compound	system	method	remark	diffusion barrier at -1.5% volume change under isotropic (hydrostatic) strain [eV]	diffusion barrier at +1.5% volume change under isotropic (hydrostatic) strain [eV]	Em at -2% biaxial (001) in-plane strain, most favourable orientation [eV]	Em at +2% biaxial (001) in-plane strain, most favourable orientation [eV]	migration energy at -1% strain under uniaxial stress along [110], most favorable orientation [eV]	migration energy at +1% strain under uniaxial stress along [110], most favorable orientation [eV]
ZB gallium(III) arsenide	La_i migration, path: the lowest for long-range travel, charge +3	r2SCAN meta-GGA	this method missed its lab check	1.285	1.237	1.152	1.142	1.194	1.226